1. thallium(I) orthovanadate [Pmn2_1]: DFT-r2SCAN density 7.68 g/cc, formation energy with respect to competing phases 11 meV/atom, cohesive energy E_c 4.44 eV/atom
2. Cu7O4 [R-3m]: DFT-r2SCAN (remark: the magnetic order is undecided) net magnetization 0.08 μ_B/atom